Simulation summary

B3LYP-D4/C-PCM with no outer waters run on [V(H₂PO₄)(OH)(H₂O)₄]⁺(aq), octahedral, triplet, ligand bound by 1 phosphoryl O, protonated at phosphoryl O ×2; ligand, in any protonation state: phosphate finished: O-H bond distance (most positive H) = 0.972 angstrom, E_ZPE = 400.3 kJ/mol, CN_V = 6
HSE06 ΔSCF on r²SCAN geometries run on amorphous Ga-Zn oxide (Ga:Zn = 1:1), Ga atom (with a share of the trapped electrons; neighbours O at 1.88 and 1.92 Å; H at 1.65 Å; nearest metal Ga at 2.52 Å; 1.15 Å from the defect) at an O vacancy holding one H (charge -1; as H on metal; the missing O was bonded to 2 Ga and 1 Zn; nearest metals Ga at 1.2 Å, Ga at 1.7 Å, Zn at 2.7 Å, Ga at 3.5 Å and Zn at 3.6 Å) (remark: not checked against measurements; a learned potential made the glass; metals trap two of the electrons; without the cell's charged background, about 0.2 eV higher per unit of positive charge) finished: Ga 2p binding energy relative to the average for gallium in the defect-free film = -0.31 eV